{"formula": "Ti3HfCN3", "sg": "No. 160", "case": "+2% biaxial strain in the (0001) plane, other dimensions held", "xc": "PBE", "average nearest-neighbor distance [Å]": 2.191, "shortest bond length from C to its first coordination sphere [Å]": 2.190, "distance from carbon to the furthest atom in its first coordination sphere [Å]": 2.260}
{"formula": "ScTiO3", "sg": "Pm-3m", "case": "at 4 GPa", "xc": "PBEsol", "lattice parameter a [Å]": 3.775, "calculated density [g/cm^3]": 4.348, "average nearest-neighbor distance [Å]": 2.044}
{"formula": "ZrV3O8", "sg": "No. 12", "xc": "PBE+U", "highest spin magnetic moment among all atomic sites [μ_B]": 1.053}
{"formula": "ScAl2N3", "sg": "No. 164", "xc": "HSE06", "theoretical energy gap [eV]": 3.22}
{"formula": "MgZnSnSe4", "sg": "Aem2", "xc": "PET-OMAD-S+D3(BJ) (machine-learned potential)", "polycrystalline shear wave velocity [km s⁻¹]": 1.783, "Debye characteristic temperature from elastic data [K]": 203.2}
{"formula": "hafnia", "sg": "No. 29", "xc": "PBE", "lattice parameter a [Å]": 5.268, "b lattice parameter [Å]": 5.048, "unit-cell edge length c [Å]": 5.079, "calculated density [g/cm^3]": 10.35, "average nearest-neighbor distance [Å]": 2.068, "shortest bond length from O to its first coordination sphere [Å]": 2.039, "measured": "HfO2 (phase not stated): density 10.2 g/cm³"}
{"formula": "Mg2Cd2Se3Te", "sg": "P3m1", "xc": "PBE", "remark": "doubtful", "static k value": 9.5}
{"formula": "PdNiGe2", "sg": "No. 11", "case": "-0.75% uniaxial strain along [010]", "xc": "PET-OMat-S (machine-learned potential)", "V/N [Å^3/atom]": 15.2}